DFT results

Task: estimate the HSE06+D3(BJ) result for SO3 (P21/c).
Answer: lowest Γ-point phonon frequency excluding acoustic modes (imaginary reported as negative) 41.50 1/cm

Q: What does GAM give for Zr2CoSi2 (No. 12) (-3% uniaxial deformation along [100], cell otherwise fixed)?
A: The density of states within about 0.2 eV of the Fermi energy is 0.636 states/eV per atom, the ΔE vs. the undeformed cell is 16.74 meV atom⁻¹ and the σ (uniaxial, tension positive) is -11.53 GPa.

Q: What does SevenNet-l3i5 (machine-learned potential) give for NaLaHfSnO6 (R3)?
A: The bulk elastic modulus is 136 GPa.

Task: estimate the DFT-PBEsol result for ordered Si0.5Ge2.5N4 (No. 9) (remark: without LO-TO splitting).
Answer: highest optical phonon frequency at Γ 930 1/cm